First-principles data

crystal & symmetry & method & formation energy [eV per atom] & observed \\
\hline
vanadia (V₂O₅) & C2/m & PBE+D3(BJ) & -2.1 & V2O5 (orthorhombic, Pmmn): formation enthalpy -1551 kJ/mol, or -2.296 eV/atom (298 K) \\
tungsten trisulphide (WS₃) & Pm3̄m & PET-OMat-S (machine-learned potential) & 0.0 & - \\